Formula & Space group & System & Theory & Remark & Result \\
\hline
MgGeO3 & P21/m & +3.6% biaxial strain in the (001) plane & r2SCAN+D3(BJ) & - & strain energy Es 24.64 meV atom⁻¹; mean in-plane stress σ∥ (positive = tensile) 9.045 GPa \\
beryllium telluride (BeTe) & P4₂/mnm, no. 136 & ε_[110] = -2%, uniaxial & GFN1-xTB (tight binding) & - & strain energy Es 3.135 meV atom⁻¹; stress along the uniaxial loading direction (positive for tension) -2.195 GPa \\
ordered AlP₀.₂₅As₀.₇₅ & R3m, no. 160 & (0001) biaxial strain, ε = -1% & MS-PBEl & - & strain energy Es 2.529 meV atom⁻¹; mean in-plane stress σ∥ (positive = tensile) -1.782 GPa \\
Mg2NbPd3 & P4/mmm & +2% biaxial strain in the (100) plane & HSE06 & doubtful & strain energy Es 7.202 meV atom⁻¹ \\